Calculated properties

ScAl2InO6 (R3); DFT (PBEsol); average electronic part of the relative permittivity 4.214; static refractive index n(0) averaged over directions 2.053; optical birefringence (extraordinary minus ordinary) -0.071
InGaAl2N4 (P3m1), (11-20) surface, 4.9 Å film; DFT (PBE); electron affinity (EA) 4.3 eV
In3Ga3S2Se4 (Cm); PBE+D3(BJ); calculated minimum direct energy gap 0.602 eV
La2PbSnO6 (R-3); DFT (PBE); cell parameter a 6.223 Å; length of lattice vector c 14.83 Å